Simulation summary

We ran HSE06 on r2SCAN geometries on cubic BN (F-43m) with Se on 3.12% of the N sites (2.7×10²¹ cm⁻³) (periodic array of neutral dopants, at the undoped r2SCAN lattice, no spin-orbit coupling) (remark: this method missed its lab check) and found that its theoretical Δ(EC − EV) on doping for the host-like band edges is -0.492 eV.
We ran LAK on r2SCAN geometries on GaSb (F-43m) with Mg on 1.56% of the Ga sites (2.7×10²⁰ cm⁻³) (periodic array of neutral dopants, at the undoped r2SCAN+rVV10 lattice, no spin-orbit coupling) (remark: the same calculation in HSE06 missed its lab check) and found that its theoretical Δ(EC − EV) on doping for the host-like band edges is -0.003 eV.
When hexagonal MoS2 (2H, P63/mmc) with 6.25% F occupancy of the S site (2.3×10²¹ F atoms/cm³) (bulk layered crystal, periodic neutral dopants, undoped r2SCAN+rVV10 lattice, site symmetry m, no SOC) is calculated with r2SCAN on r2SCAN+rVV10 geometries (remark: not checked against measurements; another form is close in energy, and other methods may prefer it; other states lie between the host-like edges), the theoretical Δ(EC − EV) on doping for the host-like band edges is 0.045 eV.
We ran TASK on r2SCAN geometries on β-Ga2O3:Y (C2/m) with [Y] = 3.2×10²¹ cm⁻³ (8.33% of the Ga sites) (neutral impurity under periodic boundary conditions, site surrounded by 6 O, cell held at the undoped r2SCAN lattice, without spin-orbit coupling) (remark: the same calculation in HSE06 missed its lab check) and found that its theoretical Δ(EC − EV) on doping for the host-like band edges is 0.320 eV.
When c-SrTiO3:La (Pm-3m) with La_Sr on 12.5% of Sr sites, 2.1×10²¹ cm⁻³ (periodically repeated neutral dopants, lattice constants fixed at the undoped r2SCAN values, no SOC) is calculated with DFT-r2SCAN (remark: the same calculation in HSE06 missed its lab check; forms that distort the whole host were lower), the theoretical Δ(EC − EV) on doping for the host-like band edges is 0.229 eV.
We ran DFT-r2SCAN on BP (F-43m) with Si replacing 1.56% of the B atoms (6.7×10²⁰ cm⁻³) (periodically repeated neutral dopants, lattice constants fixed at the undoped r2SCAN values, no SOC) (remark: the same calculation in HSE06 missed its lab check) and found that its theoretical Δ(EC − EV) on doping for the host-like band edges is -0.046 eV.
When cubic SrTiO3 (Pm-3m) with Y on 12.5% of the Sr sites (2.1×10²¹ cm⁻³) (periodic array of neutral dopants, at the undoped r2SCAN lattice, no spin-orbit coupling) is calculated with TASK on r2SCAN geometries (remark: the same calculation in HSE06 missed its lab check; forms that distort the whole host were lower), the theoretical Δ(EC − EV) on doping for the host-like band edges is 0.234 eV.
When InP (F-43m) with 6.25% of the P atoms replaced by As (1.2×10²¹ cm⁻³) (periodic dopant array, charge state q = 0, cell fixed to the undoped r2SCAN+rVV10 lattice, no SOC) is calculated with DFT-r2SCAN (remark: the same calculation in HSE06 missed its lab check), the theoretical Δ(EC − EV) on doping for the host-like band edges is -0.029 eV.